DFT results

When Sb replacing Sn in cobalt distannide (CoSn<sub>2</sub>) (I4/mcm) (1 in every 16 substituted) is calculated with r²SCAN+rVV10, the average DOS within approximately ±0.4 eV of the Fermi level is 0.476 states/eV per atom. When RhNbAs<sub>2</sub> (Pnma) is calculated with PBEsol, the Debye temperature (elastic) is 421.4 K. We ran r2SCAN on PdCa<sub>2</sub>H<sub>4</sub> (I4/mmm) and found that its a is 3.550 angstrom and its unit cell dimension c is 13.81 angstrom. We ran r2SCAN on a neutral Pt vacancy defect in PtSr<sub>2</sub>H<sub>4</sub> (I4/mmm) (35-atom host supercell) and found that its mean outward relaxation of the nearest neighbours around the defect is -0.081 angstrom and its largest displacement of a host atom is 0.081 angstrom. When TaAuAl (P4/nmm) is calculated with LDA (remark: doubtful: it includes the strain energy of another functional's geometry), the formation energy from the elements is -0.26 eV atom⁻¹. We ran PBEsol on YbAsO4 (I41/amd) and found that its bulk modulus B<sub>0</sub> is 151 GPa. We ran M05 on O replacing F (site 1 of 3) in CuCaF<sub>5</sub> (C2/c) (O doping level: 10%) (remark: not the ground state; doubtful: the moment doesn't fit the electron count, so bands are partly filled on this k-mesh) and found that its calculated maximum gap around the Fermi energy is 5.134 eV, its calculated E<sub>LUMO</sub> − E<sub>HOMO</sub> is 0.000 eV, its total spin moment m<sub>s</sub> of the cell is 4 μ_B and its highest spin moment of any atom is 1.093 μ_B. We ran r²SCAN+rVV10 on Ru replacing Ir in Al<sub>2</sub>IrHf (Cmcm) (1 in every 8 substituted) (remark: doubtful: it includes the strain energy of another functional's geometry) and found that its substitution energy E<sub>sub</sub> is 1.20 eV. When a neutral Se vacancy defect (site 1 of 2) in WNbS<sub>3</sub>Se (P3m1) (48-atom host supercell) is calculated with rVV10, the average DOS within approximately ±0.4 eV of the Fermi level is 0.445 states/eV per atom. We ran HSE06 on a neutral Ca antisite on the Fe site in FeCaO<sub>2</sub>Cl (C2/m) (pure-element reservoirs, 30-atom supercell) (remark: not the ground state; doubtful: it includes the strain energy of another functional's geometry) and found that its E<sub>f</sub> is -0.48 eV. We ran HISS on Cr replacing Pb in α-lead(IV) oxide (1 in every 8 substituted) and found that its calculated maximum gap around the Fermi energy is 1.130 eV and its calculated E<sub>LUMO</sub> − E<sub>HOMO</sub> is 0.612 eV. In experiments on undoped PbO2 (β, P42/mnm), the optical gap is 1.7 eV. When S replacing P (site 1 of 3) in W<sub>2</sub>P<sub>3</sub> (C2/m) (1 in every 18 substituted) is calculated with PET-OMat-S (machine-learned potential), the substitution energy E<sub>sub</sub> is -0.22 eV. We ran PBEsol on GaFe<sub>4</sub>W<sub>3</sub> (Pmmm) (remark: doubtful) and found that its Poisson's ratio ν<sub>H</sub> in the Hill approximation is 0.349, its polycrystalline P-wave velocity is 5.156 km/s, its polycrystalline transverse sound velocity is 2.485 km/s and its Debye temperature (elastic) is 356.1 K. When a neutral Ta vacancy defect (site 1 of 2) in Ta<sub>3</sub>Ba<sub>2</sub>NaO<sub>9</sub> (P-3m1) (30-atom host supercell) is calculated with rMGGAC, the average DOS within approximately ±0.4 eV of the Fermi level is 0.405 states/eV per atom. When P replacing O (site 3 of 3) in HfY<sub>2</sub>MgO<sub>6</sub> (P2<sub>1</sub>/c) (1 in every 24 substituted) is calculated with r²SCAN+D3(BJ)-ATM (remark: doubtful: it includes the strain energy of another functional's geometry), the substitution energy E<sub>sub</sub> is 8.26 eV. We ran r²SCAN+D3(BJ) on a two-dimensional crystal of silicon phosphide (SiP) (R3m) (thickness of 4 layers) (remark: doubtful) and found that its EA is 4.58 eV. We ran MACE-MPA-0 (machine-learned potential) on In<sub>3</sub>Ti<sub>3</sub>Sc(0001) (P6<sub>3</sub>/m) (11.7 Å thick film) and found that its surface energy γ is 1.04 J m⁻². When AlPt<sub>2</sub>Y(11-20) (R-3m) (4.3 Å thick film) is calculated with r²SCAN+D3(BJ)+SOC, the work function Φ is 4.26 eV. When ZrS<sub>2</sub>Br<sub>2</sub> (P-1) is calculated with r²SCAN+D3(BJ)-ATM, the calculated E<sub>g</sub> is 1.65 eV. We ran HSE06 on CuPt<sub>3</sub>Y<sub>2</sub>(10-10) (P6<sub>3</sub>/mmc) (9.4 Å thick film) and found that its calculated E<sub>g</sub> is 0.00 eV. When a (11-20)-oriented slab of Mo<sub>2</sub>TaC (thickness: approx. 8 Å, indexing: ordered cell, substitution: Cr for outermost Mo) is calculated with r2SCAN (remark: doubtful: this method may have relaxed the cell to another structure than the given one), the average DOS within approximately ±0.2 eV of the Fermi level is 0.617 states/eV per atom, the spin polarisation near the Fermi level is 22.44 % and the highest spin moment of any atom is 2.697 μ_B. When a neutral P vacancy defect (site 2 of 4) in Al<sub>4</sub>InP<sub>4</sub>As (Imm2) (30-atom host supercell) is calculated with HSE06, the calculated maximum gap around the Fermi energy is 0.790 eV. We ran PET-OMat-S+D3(BJ) (machine-learned potential) on a neutral Ga vacancy defect (site 1 of 4) in Al<sub>2</sub>Ga<sub>2</sub>As<sub>3</sub>Sb (Cm) (pure-element reservoirs, 48-atom supercell) and found that its E<sub>f</sub> is 3.22 eV. We ran LDA on Mg replacing Li in LiB<sub>6</sub>C (Amm2) (1 in every 8 substituted) (remark: doubtful: it includes the strain energy of another functional's geometry) and found that its substitution energy E<sub>sub</sub> is 1.51 eV.